Computed values

r²SCAN+D3(BJ) predicts that AgCu5 (P4/mmm) has an average volume per atom of 12.3 Å³ per atom.

DFT (r2SCAN) gives Cs2InBiIBr5 (#1) (remark: doubtful) a minimum optical phonon frequency ω_min at the Γ point (imaginary modes negative) of 19.17 cm^-1, a mean high-frequency relative permittivity of 5.229 and a polarization-averaged long-wavelength refractive index of 2.287.

PET-OMat-S (machine-learned potential) predicts that Na2Li2SSe (P4mm) (remark: without LO-TO splitting) has a highest-frequency Γ mode without LO–TO splitting of 413 cm^-1.

PET-OMat-S (machine-learned potential) predicts that L12 Mn3Ge (Pm-3m) (-1% biaxial strain in the (001) plane) (remark: without LO-TO splitting) has a highest-frequency Γ mode without LO–TO splitting of 311 cm^-1.

DFT (PBEsol) predicts that Ba3BSbO3 (#194) has a polarization-averaged long-wavelength refractive index of 2.367.

hybrid DFT (HSE06) predicts that CuGeSbTe (R3m) has an average volume per atom of 27.3 Å³ per atom.

DFT (r2SCAN) predicts that ordered Mg0.25Cd0.75S0.75Se0.25 (#156) has a lattice parameter a of 4.171 Å, a unit-cell parameter c of 13.58 Å, a D_calc of 4.357 g/cm^3, a mean nearest-neighbour distance of 2.539 Å, a smallest first-neighbour distance of sulfur of 2.500 Å and a longest S–neighbour distance in the first coordination sphere of 2.553 Å.

LDA+SOC predicts that WCo (#51) ((001)-plane biaxial strain: +1.5%) has a minimum optical phonon frequency ω_min at the Γ point (imaginary modes negative) of 70.96 cm^-1.

DFT (PBEsol) gives CGeSi4 (#8) an electronic DOS in a window of about ±0.2 eV centered on the Fermi energy of 0.081 states/eV per atom, a VRH shear modulus G of 71.57 GPa, an isotropic Young's modulus in the Voigt–Reuss–Hill (VRH) scheme of 176.8 GPa, a Poisson's ratio (Hill) of 0.235, a Vickers hardness HV from an empirical formula of 10.81 GPa and a vL (polycrystal) of 7.944 km s⁻¹.

rev-vdW-DF2 gives TiPt2Se6 (#164) (pressurized to 4 GPa) an average volume per atom of 20.2 Å³ per atom.

DFT (PBEsol) gives ordered CuAlSe1.5S0.5 (#5) a vL (polycrystal) of 5.098 km s⁻¹, a polycrystalline transverse sound velocity of 2.608 km s⁻¹ and a Debye temperature from elastic constants of 318.3 K.

PET-OMat-S (machine-learned potential) predicts that IrCuAl4 (#97) (remark: without LO-TO splitting) has a highest-frequency Γ mode without LO–TO splitting of 329 cm^-1.

DFT (r2SCAN) predicts that La2GaFeO6 (#148) (remark: not the ground state) has an average volume per atom of 12.0 Å³ per atom.

DFT (PBEsol) gives Hf2RuPd (P4/mmm) a compression modulus of 186 GPa.

DFT (r2SCAN) gives TiZr4 (R-3m) an average volume per atom of 21.8 Å³ per atom.

DFT (PBEsol) predicts that Mg3N2 (#167) (under uniaxial strain of +0.5% in the [0001] direction) has a minimum optical phonon frequency ω_min at the Γ point (imaginary modes negative) of 221.6 cm^-1, a directionally averaged lattice thermal conductivity κL at 300 K of 14.75 W/(m K), a phonon thermal conductivity perpendicular to the c-axis at 300 K of 14.26 W/(m K), a lattice contribution to the c-axis thermal conductivity at 300 K of 15.74 W/(m K) and a κl,avg (300 K, no isotope scattering) of 15.40 W/(m K).